First-principles data

[HSE] CGaTi3 (100) surface in No. 127, film thickness 11.6 Å: work function Φ = 2.64 eV
[GGA-PBEsol] La2Ni3Zn5 in P-4m2, neutral Ni vacancy (4-fold site), 30-atom cell, from the pure elements: ΔE_f = 0.99 eV